Calculated properties

Ge5Si4C3 (space group Pm, monoclinic), +3.6% shear strain between [001] and [010]
functional: r²SCAN
average DOS within approximately ±0.4 eV of the Fermi level: 0.071 states/eV per atom
energy relative to the unstrained structure: 4.970 meV atom⁻¹
shear component of the stress tensor: 2.704 GPa

W3MoGe2Si6 (space group Pm, monoclinic), +3% uniaxial strain along [010]
functional: LDA
average DOS within approximately ±0.4 eV of the Fermi level: 0.167 states/eV per atom

iron germanide Fe13Ge3 (space group Pm-3m, cubic), +0.75% uniaxial strain along [110]
functional: HSE
average DOS within approximately ±0.4 eV of the Fermi level: 0.326 states/eV per atom
spin polarization ratio near the Fermi energy: -28.49 %
largest atomic spin magnetic moment: 3.087 Bohr magnetons

PtSn2V2S10 (space group P-3m1)
functional: LDA
remark: doubtful: the average over energy may be far from the value at the Fermi level itself, and can even change the other way
average DOS within approximately ±0.4 eV of the Fermi level: 0.391 states/eV per atom

LaFeNb2O7Br (space group P4/mmm, tetragonal)
functional: PBEsol+SOC
average DOS within approximately ±0.4 eV of the Fermi level: 0.255 states/eV per atom
largest atomic spin magnetic moment: 3.555 Bohr magnetons
magnitude of the largest atomic orbital magnetic moment: 0.131 Bohr magnetons

scandium cobalt carbide ScCo2C (space group P6222, hexagonal), +2.4% uniaxial strain along [1-100], other dimensions held
functional: GGA-PBEsol
average DOS within approximately ±0.4 eV of the Fermi level: 0.894 states/eV per atom
energy relative to the unstrained structure: 6.001 meV atom⁻¹
longitudinal stress in uniaxial tension (+) or compression (−): 7.321 GPa

ScCu4As2 (space group P42/mnm)
functional: HSE12s
average DOS within approximately ±0.4 eV of the Fermi level: 0.229 states/eV per atom

Ta-Nb-Mn compound TaNb2Mn3 (space group I4/mmm, tetragonal), I4/mmm order with 67% unlike pairs
functional: r²SCAN
average DOS within approximately ±0.4 eV of the Fermi level: 0.316 states/eV per atom
energy relative to the P4/mmm ordering: 0.493 meV atom⁻¹

Mn-Co-Pt compound MnCo2Pt9 (space group P4/mmm, tetragonal)
functional: GGA-PBEsol
average DOS within approximately ±0.4 eV of the Fermi level: 1.173 states/eV per atom
spin polarization ratio near the Fermi energy: -29.97 %
G_Hill: 105.8 GPa
polycrystalline Young's modulus (Hill): 279.4 GPa
C11: 360.2 GPa
C12: 207.3 GPa

U4B3C5 (space group Pmm2), +1.2% uniaxial strain along [100]
functional: r²SCAN
average DOS within approximately ±0.4 eV of the Fermi level: 1.144 states/eV per atom
energy relative to the unstrained structure: 1.303 meV atom⁻¹
longitudinal stress in uniaxial tension (+) or compression (−): 2.721 GPa

MgCdRh8Zn4Si2 (space group I4/mmm, tetragonal)
functional: r2SCAN+D3(BJ)-ATM+SOC
average DOS within approximately ±0.4 eV of the Fermi level: 0.312 states/eV per atom

Sc-Pt-Co compound ScPtCo2 (space group P4/mmm, tetragonal), spins up-down-up-down
functional: WC
average DOS within approximately ±0.4 eV of the Fermi level: 1.326 states/eV per atom
largest atomic spin magnetic moment: 0.965 Bohr magnetons
energy relative to the state initialized with parallel spins: 33.62 meV per Co atom

SrCaIrAuIn4 (space group P1, triclinic), +2% biaxial strain in the (001) plane
functional: HSE
average DOS within approximately ±0.4 eV of the Fermi level: 0.394 states/eV per atom

ScIn2SiS2 (space group C2/c)
functional: GGA-PBEsol
average DOS within approximately ±0.4 eV of the Fermi level: 0.276 states/eV per atom

V-Hg compound VHg2 (space group I4/mmm, tetragonal)
functional: GGA-PBEsol
average DOS within approximately ±0.4 eV of the Fermi level: 0.783 states/eV per atom
largest atomic spin magnetic moment: 0.285 Bohr magnetons

Lu3Sc3P2As3Sb (space group Cm)
functional: GGA-PBEsol
average DOS within approximately ±0.4 eV of the Fermi level: 0.156 states/eV per atom

Mn2AlSi (space group I4/mmm), no spin
functional: LDA
average DOS within approximately ±0.4 eV of the Fermi level: 1.453 states/eV per atom

iron germanide Fe5Ge2 (space group Ibam, orthorhombic)
functional: EV93
average DOS within approximately ±0.4 eV of the Fermi level: 0.755 states/eV per atom
spin polarization ratio near the Fermi energy: -26.92 %
largest atomic spin magnetic moment: 2.415 Bohr magnetons

V3W6Mo2 (space group C2/m)
functional: HSEsol
average DOS within approximately ±0.4 eV of the Fermi level: 0.398 states/eV per atom

Ti4NbW3Cu4 (space group P-1)
functional: GGA-PBEsol
average DOS within approximately ±0.4 eV of the Fermi level: 0.665 states/eV per atom
maximum phonon frequency at Γ (simulation cell): 289.5 cm-1
energy relative to the I4mm ordering: 1.195 meV atom⁻¹

Ta-Ti-Nb compound TaTiNb16 (space group C2/m, monoclinic)
functional: rev-vdW-DF2
average DOS within approximately ±0.4 eV of the Fermi level: 1.465 states/eV per atom

Nb-W-Mn compound NbWMn4 (space group P-3m1, trigonal)
functional: LDA
average DOS within approximately ±0.4 eV of the Fermi level: 1.380 states/eV per atom

FeRh2Ge (space group I4/mmm), spins parallel
functional: r²SCAN
average DOS within approximately ±0.4 eV of the Fermi level: 0.445 states/eV per atom
spin polarization ratio near the Fermi energy: -38.93 %
largest atomic spin magnetic moment: 3.303 Bohr magnetons

ZrSn3TeS7 (space group Pm)
functional: rev-vdW-DF2
average DOS within approximately ±0.4 eV of the Fermi level: 0.135 states/eV per atom

uranium oxide U3O8 (space group P-31m, trigonal)
functional: GGA-PBEsol
remark: doubtful
average DOS within approximately ±0.4 eV of the Fermi level: 1.004 states/eV per atom
spin polarization ratio near the Fermi energy: 62.76 %

niobium tin oxide Nb3SnO6 (space group P6322, hexagonal)
functional: GGA-PBEsol
average DOS within approximately ±0.4 eV of the Fermi level: 0.425 states/eV per atom

manganese germanide MnGe2 (space group P4/mmm, tetragonal), spins alternating (100) planes
functional: GGA-PBEsol
average DOS within approximately ±0.4 eV of the Fermi level: 0.818 states/eV per atom
largest atomic spin magnetic moment: 0.000 Bohr magnetons
E − E_FM (FM-initialized reference): 23.40 meV per Mn atom

Ba-Mg-Zn-Ga compound BaMgZnGa2 (space group F222, orthorhombic)
functional: optB88-vdW
average DOS within approximately ±0.4 eV of the Fermi level: 0.456 states/eV per atom

osmium gallium oxide OsGaO4 (space group P21/c, monoclinic), +1% biaxial strain in the (100) plane
functional: r²SCAN
average DOS within approximately ±0.4 eV of the Fermi level: 0.532 states/eV per atom
energy relative to the unstrained structure: 2.656 meV atom⁻¹
average in-plane stress (tensile positive): 4.255 GPa

NbMoWPt2Si6 (space group P1, triclinic), P1 order with 100% unlike pairs
functional: r²SCAN
remark: doubtful: the average over energy may be far from the value at the Fermi level itself, and can even change the other way
average DOS within approximately ±0.4 eV of the Fermi level: 0.437 states/eV per atom

molybdenum titanium hafnium nitride Mo2Ti3Hf2N7 (space group R3m, rhombohedral), on the lattice of Cr2Ti3Hf2N7
functional: GGA-PBEsol
average DOS within approximately ±0.4 eV of the Fermi level: 0.442 states/eV per atom

Co-Al compound CoAl6 (space group R-3m, rhombohedral), no spin
functional: GGA-PBEsol
average DOS within approximately ±0.4 eV of the Fermi level: 0.510 states/eV per atom
E − E(FM start): 14.53 meV per Co atom